Calculated properties

formula, system, functional, remark, result
surface-fluorinated monoclinic HfO2(001) bearing 7.6 bridging fluorine atoms per square nanometer, "F atom (bonded to Mo; F-Mo 1.80 Å; one of 2 alike) of intact adsorbed MoF6, areal coverage of 0.95 per square nanometer", PBEsol ΔSCF on r²SCAN+rVV10 geometries, "not checked against measurements; one of several forms of this termination; the surface is metastable, as it has a lower form; partly dissociated, with a bond stretched by over 18%; at best metastable, as a reacted form is lower; less sure, as electrons probably drifted into a level that the hole pulls down", ΔBE(F 1s) vs. F bonded to Mo in MoF6(g) -1.26 eV
bare Ge(100) p(2×2) surface with tilted dimers, "F atom (bonded to C; one of 3 alike) of intact adsorbed CF3COOH, areal coverage of 0.78 per square nanometer", HSE06 ΔSCF on r²SCAN+rVV10 geometries, not checked against measurements, ΔBE(F 1s) vs. F bonded to C in CF3COOH(g) -2.29 eV
bare GaN(10-10), "F atom (bonded to Si, and to Ga of the surface; F-Si 1.76 Å, F-surface Ga 2.04 Å) of intact adsorbed SiF4, coverage 1.01 per nm²", r²SCAN ΔSCF on r²SCAN+rVV10 geometries, "not checked against measurements; partly dissociated, with a bond stretched by over 18%", "ΔBE(F 1s) vs. F bonded to Si in SiF4(g) -3.37 eV; initial-state contribution to the fluorine 1s chemical shift from fluorine bonded to silicon in SiF4 vapour -0.74 eV; F 1s BE shift due to final-state effects, referenced to F bound to Si in SiF4 vapor -2.63 eV"
pristine monoclinic ZrO2(-111), "F atom (bonded to Zr of the surface) of reacted SF4 (split into F3S (on O and Zr) and F (on Zr)), areal coverage of 0.75 per square nanometer", PBEsol ΔSCF on r²SCAN+rVV10 geometries, not checked against measurements; other products may be lower, "F 1s core-electron binding-energy shift relative to molecular SF4 in the gas phase, F bound to S, mean over 4 atoms -4.76 eV"
pristine anatase TiO2(101), "F atom (bonded to Ti of the surface; F-surface Ti 1.77 Å) of reacted XeF2 (split into Xe (with no bond to the surface) and 2 × F (on Ti)), areal coverage of 0.86 per square nanometer", r²SCAN ΔSCF on r²SCAN+rVV10 geometries, not checked against measurements; other products may be lower, "ΔBE(F 1s) vs. F bonded to Xe in XeF2(g) -2.06 eV; initial-state contribution to the fluorine 1s chemical shift from fluorine bonded to xenon in XeF2 vapour -0.45 eV; F 1s BE shift due to final-state effects, referenced to F bound to Xe in XeF2 vapor -1.61 eV"